The (010) surface of CaCoTeO5 in C2/c (9.2 Å film) was studied in hybrid DFT (HSE06), where its surface energy per unit area equals 1.71 J m-2.